Simulation summary

We ran HSE03 on S substituting for Br in a sheet of Sr2SeBr2 (1 in 14) and found that its theoretical gap between the highest occupied and lowest unoccupied levels is 1.334 eV and its net μ_spin per cell is 1 Bohr magnetons.
We ran HSE06+D3(BJ) on substitutional Ta on the Mo site in SnW₂MoS₈ (space group P6̄m2, #187) (1 in every 4 substituted) and found that its theoretical gap between the highest occupied and lowest unoccupied levels is 0.000 eV.
We ran DFT (PBEsol) on the neutral O interstitial in In₂Ga₅PAs₆ (space group R3m, #160) (42-atom host supercell) (remark: doubtful: it relaxed to a cell whose proportions differ from the given one's by over 8%) and found that its theoretical gap between the highest occupied and lowest unoccupied levels is 0.000 eV.
When a neutral Ca self-interstitial in CaSb (space group P6̄2m, #189) (36-atom host supercell) is calculated with HSE06 hybrid DFT, the theoretical gap between the highest occupied and lowest unoccupied levels is 0.000 eV.
When a neutral P vacancy (site 2 of 7) in ordered Ta₀.₂₅Nb₀.₇₅As₀.₁₂₅P₀.₈₇₅ (space group Pm, #6) (32-atom host supercell) is calculated with HSE06 hybrid DFT, the theoretical gap between the highest occupied and lowest unoccupied levels is 0.000 eV.
We ran revTPSS on Si substituting for As in In4P2AsSb (space group I-42m) (1 in 4) and found that its theoretical gap between the highest occupied and lowest unoccupied levels is 0.000 eV.
We ran HISS on the neutral Cu interstitial in In₆ReO₁₂ (space group R3̄, #148) (38-atom host supercell) and found that its theoretical gap between the highest occupied and lowest unoccupied levels is 1.322 eV, its net μ_spin per cell is 3 Bohr magnetons and its largest atomic spin magnetic moment is 1.844 Bohr magnetons.
We ran DD-RSH-CAM on substitutional Co on the Sn site in ilmenite-type ZnSnO₃ (1 in every 8 substituted) and found that its theoretical gap between the highest occupied and lowest unoccupied levels is 4.594 eV, its net μ_spin per cell is 5 Bohr magnetons and its largest atomic spin magnetic moment is 3.646 Bohr magnetons.
When a neutral Se vacancy (site 2 of 3) in CdHgSSe (space group P3m1) (36-atom cell) is calculated with PBEsol+D3(BJ), the theoretical gap between the highest occupied and lowest unoccupied levels is 0.156 eV.
We ran HSE06 hybrid DFT on Se substituting for Te (site 2 of 2) in Cu2CdSnSTe3 (space group Cm) (1 in 12) and found that its theoretical gap between the highest occupied and lowest unoccupied levels is 0.770 eV.
When Ga₄N₃As (space group Pm, #6) is calculated with HSE06 hybrid DFT (remark: doubtful: the k-points may have missed a band edge, or a crossing of bands), the theoretical gap between the highest occupied and lowest unoccupied levels is 0.136 eV.
When substitutional As on the O site (site 4 of 4) in La₂ZnO₄ (space group P1̄, #2) (1 in every 16 substituted) is calculated with DFT (PBEsol), the theoretical gap between the highest occupied and lowest unoccupied levels is 0.449 eV.
We ran DFT (PBEsol) on substitutional Al on the W site in NiWO₄ (space group P2/c, #13) (doped with 25% aluminum) (remark: not the ground state) and found that its theoretical gap between the highest occupied and lowest unoccupied levels is 0.000 eV.
When a neutral P vacancy (site 3 of 5) in In₃Ga₃P₅As (space group Pm, #6) (24-atom host supercell) is calculated with r2SCAN meta-GGA, the theoretical gap between the highest occupied and lowest unoccupied levels is 0.000 eV.
When substitutional N on the O site (site 1 of 3) in CdO (space group R3m, #160) (1 in every 12 substituted) is calculated with r2SCAN meta-GGA, the theoretical gap between the highest occupied and lowest unoccupied levels is 0.000 eV.
We ran HISS on ordered In₀.₅Ga₀.₅MnO₃ (space group R3, #146) and found that its theoretical gap between the highest occupied and lowest unoccupied levels is 1.948 eV and its largest atomic spin magnetic moment is 4.308 Bohr magnetons.